At the r²SCAN level, interstitial C in ZrN (space group Fm-3m) (most stable site, C takes a site of N and pushes that atom out, C next to 1 N, host N displaced off the lattice sites) shows a d_min(C-N) of 1.44 Å and a distance from C to the nearest ideal N lattice site (vacant) of 0.00 Å.